| formula | space group | case | theory | remark | result |
|---|---|---|---|---|---|
| amorphous InZnO_x (In/Zn = 2/1) | - | O atom (bonded to 3 In and 2 Zn; 3.07 Å from the defect) at an O vacancy (charge +2; the missing O was bonded to 3 In and 1 Zn; nearest metals Zn at 2.0 Å, In at 2.4 Å, In at 2.5 Å, In at 2.6 Å and In at 3.3 Å) | r2SCAN meta-GGA | not checked against measurements; a learned potential made the glass; without the cell's charged background, about 0.2 eV higher per unit of positive charge; with the core hole its sign may differ | O 1s BE shift (initial state only) vs. mean O BE of the defect-free film -0.02 eV; initial-state O 1s core-level binding energy shift relative to the same atom in the defect-free structure 0.23 eV |
| N substituting for O near the a-Al<sub>2</sub>O<sub>3</sub>/a-InGaZn<sub>4</sub>O<sub>7</sub> interface | - | 0.3 Å from interface 1 in a-Al<sub>2</sub>O<sub>3</sub>, coordinated by 1 Al, 1 Ga and 2 Zn | HSE06 hybrid DFT | one site in one model; the glass itself may hold the carrier; includes a wider rearrangement of the stack; not converged with the cell's size; an unsure charge correction; this method missed its lab check | Fermi level above the amorphous InGaZn<sub>4</sub>O<sub>7</sub> VBM at which charge states +5 and +4 have equal formation energy 0.83 eV; thermodynamic transition level (+5/+4), energy below the conduction band minimum of amorphous InGaZn<sub>4</sub>O<sub>7</sub> 1.64 eV; Fermi level above the amorphous Al<sub>2</sub>O<sub>3</sub> VBM at which charge states +5 and +4 have equal formation energy 0.70 eV; thermodynamic transition level (+5/+4), energy below the conduction band minimum of amorphous Al<sub>2</sub>O<sub>3</sub> 4.74 eV |
| SiH<sub>2</sub>I<sub>2</sub> on Si-terminated C54 TiSi<sub>2</sub>(111) with preadsorbed CH<sub>3</sub> (10.3 nm⁻²) | - | simulation cell of 1.36 nm² in the surface plane | rev-vdW-DF2 | the surface itself rearranges; the layer rearranges into a lower form than its reference; the layer has a lower arrangement that the search missed; may include a further rebuilding of the surface | r<sub>max</sub>(I–Si), adsorbate-internal bonds 2.46 Å; Si–H bond length in the adsorbate 1.49 Å |
| the aqueous cleavage of the Si-N bond of SiF3-N(SiH3)2 (a cluster model of silicon nitride) by OH⁻ | - | 6 further explicit waters, etchant at 1 mol/L, associative path | ωB97M-V/SMD//B3LYP-D4 | this method missed its lab check; ωB97M-V's Si-N barriers are far below those from measured etch rates | gas-phase ΔE<sub>el</sub> part of the activation Gibbs energy at 25 °C 158.5 kJ mol⁻¹; contribution of implicit solvation to the free energy of activation at 25 °C -76.5 kJ mol⁻¹; zero-point component ΔE<sub>ZPE</sub> of the Gibbs activation energy at 25 °C -10.3 kJ mol⁻¹; thermal enthalpy part of the Gibbs energy barrier at 25 °C -6.1 kJ mol⁻¹; activation entropy term −TΔS‡ at 25 °C 15.1 kJ mol⁻¹ |
| ZnSe (F-43m) with Al on 6.25% of the Zn sites (1.4×10²¹ cm⁻³) | - | periodic array of neutral dopants, at the undoped r2SCAN lattice, no spin-orbit coupling | TASK on r2SCAN geometries | the same calculation in HSE06 missed its lab check; the sampled k-points may miss some valleys | absorption-edge upshift ΔE (undoped host + jellium, same electron concentration n) 1.284 eV; Drude effective mass of the pure host with as many conduction electrons on a homogeneous positive background 0.426 m₀; unscreened ħω_p (undoped host, same electron count, jellium background) 2.11 eV |
| Si0.5Ge0.5(100)-(2×1), with one Cl on each dimer atom | - | etch step Cl2(g) → Cl (held as an anion, near the surface but with no covalent bond to it) + Cl (on the site's own Ge and its neighbour Si), with the surface's Ge-Si (the named bond) parted (the first reaction of Cl2 near the Ge-Si dimer bond of (*Si)2(*SiCl)GeCl), near the site: one Si atom starts bonded to Cl at 2.04, Ge at 2.38, Ge at 2.39, Ge at 2.46 Å, 1.22 nm² cell | RPBE//r2SCAN+rVV10 | r2SCAN+rVV10 missed its lab check on barriers; another bond may react more easily; one random arrangement of the alloy | forward activation barrier starting from the adsorbed reactant 1.01 eV; E<sub>TS</sub> relative to the separated reactants 1.13 eV; transition-state energy relative to the final state, E<sub>TS</sub> − E<sub>FS</sub> 0.40 eV; effective barrier, defined as the largest rise from any state to a later state 1.13 eV |
| WF6 adsorbed on bare α-Al2O3(1-102) | - | coverage 0.82 per nm², intact | r2SCAN+rVV10 | partly dissociated, with a bond stretched by over 18%; a bond of the surface opens | shortest W_ads–O_surf bond distance 1.96 Å; shortest F_ads–Al_surf bond distance 1.77 Å; largest change in d(W–F) from the free to the adsorbed molecule 0.375 Å |
| amorphous ZrO2 on amorphous Al2O3 | - | O vacancy (charge +1; spin moment 1 μB; 0.1 Å into the amorphous Al2O3 from the interface; nearest its centre are O at 0.3 Å, Al at 1.8 Å and Zr at 2.1 Å) in a stack | PBEsol on HSE06 geometries | atoms' shifts narrowly missed their lab check; one small model of the interface; atoms move off their sites; the defect has rebonded away from its first site | change in initial-state O 1s binding energy caused by the defect at one atom 3.3 Å from its centre 0.26 eV; change in initial-state O 1s binding energy caused by the defect at one atom 3.4 Å from its centre 0.17 eV; change in initial-state O 1s binding energy caused by the defect at one atom 3.5 Å from its centre 0.18 eV; change in initial-state Al 2p binding energy caused by the defect at one atom 3.5 Å from its centre 0.17 eV; change in initial-state Al 2p binding energy caused by the defect at one atom 3.6 Å from its centre 0.28 eV |
| 4H-carborundum | P6<sub>3</sub>mc | Ba<sub>C</sub>, 4H polytype, hexagonal carbon site, q = +2, 2 unpaired spins, without phonon-carrier scattering, defect density 1e20 cm⁻³, orientation-averaged | r2SCAN + T-matrix and Boltzmann transport | this method missed its lab check on dopants that give free carriers; the defect's scattering is probably a little low; leaves out scattering by the defect's spin or reorientation | lattice thermal conductivity κ<sub>L</sub> at room temperature including only the force-constant perturbation of the defect 199 W/(m·K) |
| 2×1-reconstructed Si(100) slab with both atoms of every dimer singly F-terminated | - | N atom (bonded to 2 C and Ti, and to Si of the surface) of intact adsorbed Ti(NMe2)4, θ = 0.85 nm⁻² | HSE06 ΔSCF on r2SCAN+rVV10 geometries | not checked against measurements; partly dissociated, with a bond stretched by over 18%; at best metastable, as a reacted form is lower | ΔBE(N 1s) vs. N bonded to 2 C and Ti in Ti(NMe2)4(g) 2.17 eV |
| free-standing Hf<sub>0.5</sub>Zr<sub>0.5</sub>O<sub>2</sub> slab (parent phase: polar orthorhombic Pca21, orientation: (100), cation layers: 6) | - | polar axis along c, alternating Hf and Zr planes, 1 NH<sub>3</sub> adsorbed per 26 Å² surface cell on each side | LDA on r2SCAN+rVV10 geometries | not checked against measurements; the bare film is only metastable | adsorption energy per NH<sub>3</sub> relative to the bare film (negative if favorable) -1.793 eV |
| hexagonal NbSi<sub>2</sub> (niobium disilicide) | P6<sub>2</sub>22 | Y<sub>Nb</sub>, element-rich limits at μ<sub>i</sub> = μ<sub>i</sub>(pure element) or where a vacancy formation energy reaches zero, other compounds neglected | PBEsol on r2SCAN geometries | not checked against measurements | dissolution energy of Y from bulk Y (Nb-rich) 1.65 eV; dissolution energy of Y from bulk Y (Si-rich) -0.32 eV |
| the reaction Rh(EtCp)(chd)* → Rh(cyclo[CH2CHCHCHCHCH])(EtCp)* + H* on Rh(211) precovered with 1.1 (EtCp) per nm² | - | 1.78 nm² cell, chd: 1,3-cyclohexadiene | harmonic transition-state theory on rev-vdW-DF2 | this method missed its lab check on clean surfaces' barriers; an adsorbate's ring lies on the surface, and has nearly left its metal; may be too fast, as any rise to the separated fragments isn't counted | lg(k<sub>fwd</sub>/s⁻¹) at 200 °C 8.8; lg(k<sub>fwd</sub>/s⁻¹) at 300 °C 9.6; lg(k<sub>fwd</sub>/s⁻¹) at 400 °C 10.2 |
| bare Ru(0001) slab | - | one impact of a neutral 5 eV Cl atom, incidence along the surface normal, impact parameter 0.77 Å with respect to first-layer Ru and 1.30 Å with respect to Ru at 2.0 Å depth, surface temperature 0 K, depth counted downward from the top host atom | r2SCAN molecular dynamics | the total energy wasn't well conserved; one trajectory, not a mean | potential energy change at 1.3 fs -1.88 eV; potential energy change at 11.3 fs -2.97 eV; potential energy change at 20.7 fs -3.40 eV; potential energy change at 31.6 fs 1.92 eV; potential energy change at 33.6 fs 1.73 eV; potential energy change at 48.2 fs -2.07 eV |
| hydroxyl-terminated monoclinic HfO<sub>2</sub> (-111) (terminal OH: 2.3 nm⁻², bridging OH: 2.3 nm⁻², H<sub>2</sub>O: 2.3 nm⁻²) | - | C atom (bonded to O and Mo; one of 6 alike) of intact adsorbed Mo(CO)6, θ = 0.76 nm⁻² | r2SCAN ΔSCF on r2SCAN+rVV10 geometries | not checked against measurements; less sure, as electrons probably drifted into a level that the hole pulls down | C 1s XPS binding-energy shift w.r.t. C bonded to O and Mo in gas-phase hexacarbonylmolybdenum(0) -0.46 eV; final-state (screening) part of the C 1s shift (relative to C bonded to O and Mo in gaseous hexacarbonylmolybdenum) -0.84 eV |
| transition state of the gas-phase protolysis Ni(CH2CHCH2)Cp + CH3CH2OH → Ni(CH3CH2O)Cp + CH3CHCH2 | - | along the triplet reaction path | ωB97X-D3(BJ) | - | imaginary frequency magnitude 1362 cm^-1; sum of Hirshfeld atomic charges Σq over the fragment from reactant 1 0.03 e; α minus β electron population on the first reactant's atoms 1.88 |
| hexagonal lanthanum sesquioxide | P-3m1 | vanadium replacing lanthanum, charge +1, spin 1/2, about Cs symmetry, nucleus: O with 1 V at 1.77 Å and 3 La at 2.61 to 2.72 Å, 1.77 Å from the atom with the most spin, mean of 2 alike | HSE06 hybrid DFT | - | principal component of A(¹⁷O) with the smallest absolute value -1.09 MHz; principal component of A(¹⁷O) with the second-largest magnitude 6.77 MHz; ¹⁷O HFC principal value A<sub>ii</sub> (greatest in magnitude) 7.62 MHz; core-polarisation term of the isotropic ¹⁷O HFCC -3.64 MHz |
| V_Si near the interface of HfO<sub>2</sub>/SiO<sub>2</sub> on Si(110) | - | in Si, d = 2.8 Å from interface 1 (top Si(110) face/SiO<sub>2</sub>), site CN = 4 (Si) | HSE06 hybrid DFT | one site in one model; this method missed its lab check | effective electron correlation energy, U_eff, of the defect in charge state -1 -0.25 eV |
| wurtzite aluminium nitride | P6<sub>3</sub>mc | C<sub>N</sub>-Ca<sub>Al</sub> associate, charge -1, spin 1/2, about C3v symmetry, nucleus: Al with 3 N at 1.89 to 1.90 Å and 1 C at 1.92 Å, 1.92 Å from the atom with the most spin, mean of 3 alike | PBEsol on HSE06 geometries | the isotropic part lacks core polarization | ²⁷Al isotropic hyperfine coupling constant -27.4 MHz; b(²⁷Al) = (A<sub>∥</sub> − A<sub>iso</sub>)/2 1.11 MHz |
| cubic ScAl | Pm-3m | Mn<sub>Sc</sub>, element-rich limits at μ<sub>i</sub> = μ<sub>i</sub>(pure element) or where a vacancy formation energy reaches zero, other compounds neglected | PBEsol on r2SCAN geometries | not checked against measurements | dissolution energy of Mn from bulk Mn (Sc-rich) 1.24 eV; dissolution energy of Mn from bulk Mn (Al-rich) 0.31 eV |
| β-trisilicon tetranitride | P6<sub>3</sub>/m | B<sub>Si</sub>-Ti<sub>Si</sub> associate, charge 0, spin 1/2, about Cs symmetry, nucleus: N with 1 B at 1.63 Å, 1 Si at 1.78 Å and 1 Ti at 1.96 Å, with the most spin | DD-PBE0 on HSE06 geometries | - | a<sub>iso</sub>(¹⁴N) 26.3 MHz; axial part b of the ¹⁴N hyperfine interaction (A∥ = a<sub>iso</sub> + 2b) 35.0 MHz; quadrupolar coupling constant C<sub>Q</sub> for nitrogen-14 4.21 MHz; spin density integrated over the atom's Voronoi cell 0.720 electrons |
| amorphous In-Zn oxide (In:Zn = 5:1) | - | O atom (neighbours In at 2.03 Å (which has 5 O), In at 2.07 Å (5 O), In at 2.13 Å (5 O); 3.86 Å from the defect) at an O vacancy with one H 2.3 Å away (charge -1; as H on metal; the missing O was bonded to 1 In and 2 Zn; the metals nearest to the vacant site are Zn at 1.5 Å, Zn at 1.6 Å, In at 1.8 Å, In at 3.0 Å and In at 3.7 Å) | HSE06 ΔSCF on r2SCAN geometries | not checked against measurements; a learned potential made the glass; it may ionize in a larger cell; metals trap two of the electrons, and in HSE06 such forms are almost never as stable as charge +1; without the cell's charged background, about 0.2 eV higher per unit of positive charge | O 1s BE shift vs. mean O BE of the defect-free film -0.04 eV |
| V_O carrying 2 extra H atoms near the HfO<sub>2</sub>/Si(001) heterointerface | - | depth 2.7 Å into a-HfO<sub>2</sub> above interface 1, the upper Si(001) face | HSE06 hybrid DFT | one site in one model; a nearby site is lower; a lower state of another sort isn't counted; a lower structure may be missing; not checked against measurements | energy required to remove 2 H as free atoms, with the charge staying at +2 4.93 eV; E<sub>b</sub>(2 H), free-atom reference, positive if bound, E<sub>F</sub> = E<sub>VBM</sub> + E<sub>g</sub>/2 of Si 4.93 eV; dissociation energy into 2 free H atoms, Fermi level at the CBM of Si 5.28 eV |
| O_i at the SiO<sub>2</sub>/Al<sub>0.25</sub>Ga<sub>0.75</sub>N interface for both polarities of Al<sub>0.25</sub>Ga<sub>0.75</sub>N | - | 0.5 Å into the amorphous SiO2 from interface 2, the N face, (000-1), of Al0.25Ga0.75N against SiO2, bonded to 1 Ga + 1 Si at charge +2, bonded to 1 Ga + 1 Si at charge -2 | HISS | one site in one model; a metastable level in HSE06; the defect moves or rebonds away from this site; its depth differs with its charge; the same calculation in HSE06 missed its lab check | E(0/-1) − E<sub>V</sub>, with E<sub>V</sub> of Al<sub>0.25</sub>Ga<sub>0.75</sub>N 3.93 eV |
| cubic C (carbon) | Fd-3m | Al<sub>C</sub>-As<sub>C</sub> associate, charge +2, atom: Al with 9 C at 1.79 to 2.18 Å and 1 As at 2.23 Å, part of the defect | HSE06 ΔSCF on r2SCAN geometries | such values missed their lab check, which had only other elements; one k-point can split like atoms by about 0.3 eV | Al 2p BE shift referenced to the aluminum-on-carbon defect with charge -1 6.34 eV |
| hydroxylated m-ZrO<sub>2</sub>(-111) (4.5 bridging OH nm⁻²) | - | reaction O-H* + HfCp(NMe2)3 → O-Hf(C5H5)(NMe2)2* + HNMe2 (first ligand exchange), periodic cell with a 1.33 nm² cross section | HSE06-D3(BJ)//r2SCAN+rVV10 | r2SCAN+rVV10 missed its lab check on barriers | E(TS) − E(adsorbed reactants) 0.31 eV; energy of the transition state with respect to the infinitely separated reactants -1.42 eV; activation barrier for the reverse reaction, starting from the adsorbed products 1.18 eV; overall energy barrier including desorption (largest rise from any state to a subsequent one) 0.31 eV |
| bimolecular gas-phase exchange PtF<sub>6</sub> + In(CH<sub>3</sub>)<sub>3</sub> → Pt(CH<sub>3</sub>)F<sub>5</sub> + In(CH<sub>3</sub>)<sub>2</sub>F | - | - | r2SCAN-D4 on a saddle from the learned potential OrbMol-v2 | not checked against measurements; DFT didn't confirm this saddle; strong spin-orbit coupling is left out | electronic energy of the step 1 of 2 transition state on the triplet surface relative to separated reactants -277.5 kJ mol⁻¹ |
| Ga<sub>2</sub>O<sub>3</sub> with an amorphous structure | - | Ga atom (bonded to 4 O; 3.90 Å from the defect) at an O vacancy with one H 3.0 Å away (charge -1; as H on metal; the missing O was bonded to 3 Ga; the metals nearest to the vacant site are Ga at 1.0 Å, Ga at 1.8 Å, Ga at 2.5 Å, Ga at 3.0 Å and Ga at 3.2 Å) | r2SCAN meta-GGA | such values missed their lab check; a learned potential made the glass; metals trap two of the electrons; includes a lasting rearrangement of the glass; the sign means little, as η is near 1 | NQCC C_Q for Ga-71 -12.0 MHz; η (EFG) 0.96 |
| amorphous SiO2 with 4.1 OH per nm² | - | band of the Si-O stretch of OH bonded to Hf and Si (one mode per cell) at the reacting site after the step O-H* + (O)2Hf(NEtMe)2* → (O)3Hf(NEtMe)* + HNEtMe (earlier: Hf(NEtMe)4 binds at O-H and loses NEtMe as HNEtMe, then the grafted group loses NEtMe as HNEtMe to another O-H), 1.5 nm² cell | DFT (PBEsol) | not checked against measurements; one small patch, and a learned potential made the glass; the product may have lower forms; rough, from few k-points | integrated IR absorption intensity per cell, summed over both in-plane polarisations 340 km/mol |
| Sb_Zn-doped Zn<sub>2</sub>SnO<sub>4</sub> (P<sub>4122</sub>) at 12.5% site fraction, 3.1×10²¹ Sb/cm³ | - | periodic array of neutral dopants, site beside 4 O, at the undoped r2SCAN lattice, a competing form, moved to the site beside 6 O, site symmetry 2 | r2SCAN meta-GGA | not checked against measurements | relative energy with respect to the preferred configuration with site symmetry 2 0.59 eV; mean NN distance d<sub>NN</sub> of Sb 2.266 Å; shortest distance from Sb to an atom in its first coordination shell 2.120 Å; d<sub>max</sub>(Sb–NN) 2.409 Å; Sb off-center displacement 0.13 Å |
| hexagonal MoP (molybdenum monophosphide) | P-6m2 | vacancy-mediated manganese diffusion, Mo-site substitutional–vacancy pair, vacancy also on the Mo site | PBEsol on r2SCAN geometries | not checked against measurements | binding energy of the solute–vacancy pair (positive values mean binding) 0.01 eV |
| Cu3Al | Pmmn | interstitial O next to a vacancy of Cu, vacancy on the 2b Cu site, with the a axis shorter than b | r2SCAN meta-GGA | not checked against measurements; a lower pair with a displaced host atom isn't counted | ΔE<sub>f</sub> relative to the most stable O site (Cu-rich limit set by E<sub>f</sub> = 0 for a native defect) 0.07 eV; ΔE<sub>f</sub> relative to the most stable O site (Al-rich limit set by E<sub>f</sub> = 0 for a native defect) 0.00 eV; formation energy above that of the most favorable O site, for chemical potentials at the middle of their allowed range 0.00 eV |